{"compound": "InN", "space_group": "P-6m2", "system": "relaxed from P-6m2", "method": "r2SCAN+D3(BJ)", "remark": "doubtful: it includes the strain energy of another functional's geometry", "energy relative to wurtzite [meV per atom]": 376.8}
{"compound": "Pt4Ni2Ge2Si", "space_group": "Amm2", "method": "PET-OMat-S (machine-learned potential)", "volume per atom [Å³/atom]": 14.5}
{"compound": "WMo", "space_group": "Cmmm", "system": "under uniaxial strain of +1.6% in the [001] direction", "method": "EAM (force field)", "remark": "without LO-TO splitting", "highest phonon wavenumber at q = 0 (without LO–TO splitting) [cm^-1]": 258}
{"compound": "InGaBSb3", "space_group": "Cm", "method": "MS2", "theoretical energy band gap [eV]": 0.00}
{"compound": "Pb2Zn2S3Se", "space_group": "P3m1", "method": "BLYP", "reciprocal of the direction-averaged inverse hole effective mass [m₀]": 0.909}
{"compound": "Mo2SeS3", "system": "ultrathin sheet", "method": "DFT-LDA", "unit-cell edge length a [Å]": 3.147, "lattice parameter b [Å]": 5.445, "mean distance to the closest neighbouring atom [Å]": 2.393, "height difference Δz between the highest and lowest atoms [Å]": 3.254, "shortest Mo–neighbor distance in the first coordination shell [Å]": 2.369, "longest Mo–neighbour distance in the first coordination sphere [Å]": 2.498}
{"compound": "Zr5CN4", "space_group": "R-3m", "system": "at 6 GPa", "method": "DFT-LDA", "DOS within ~0.2 eV of EF [states/eV per atom]": 0.315}
{"compound": "NaAgBrI", "space_group": "R3m", "method": "PBE0@PBE", "theoretical smallest direct gap [eV]": 3.813}